Computed values

- Al_Mo in MoSi2(10-11) (hexagonal, Si termination, site depth 2.4 Å): RPBE on rescaled rev-vdW-DF2 geometries (remark: the same calculation in rev-vdW-DF2 missed its lab check on pure metals) substitution energy (Al taken from solid Al, Mo returned to solid Mo) 2.37 eV, segregation energy (from the like site 4.6 Å deep, negative if this site is favored) -0.50 eV
- W in place of one Si atom in the top plane of the Ni/Si-terminated NiSi(010) surface, axes b < a < c: RPBE on rescaled rev-vdW-DF2 geometries (remark: the same calculation in rev-vdW-DF2 missed its lab check on pure metals) substitution energy (W taken from solid W, Si returned to solid Si) 2.74 eV, segregation energy (from the like site 5.0 Å deep, negative if this site is favored) -0.39 eV
- substitutional Ag at the Ti site 1.0 Å below the Si-terminated C54-TiSi2(111) surface, shortest axis a, longest axis c: BEEF-vdW on rescaled rev-vdW-DF2 geometries (remark: the same calculation in rev-vdW-DF2 missed its lab check on pure metals; the clean surface is partly reconstructed) substitution energy (Ag taken from solid Ag, Ti returned to solid Ti) 2.40 eV, segregation energy (from the like site 4.7 Å deep, negative if this site is favored) -1.21 eV